{"compound": "K2Na2SeTe", "space_group": "P4mm", "system": "S substituting for Te, 1 in 8", "method": "HSE06", "calculated widest gap in the density of states around EF [eV]": 2.763, "calculated electronic gap between occupied and empty levels [eV]": 2.763}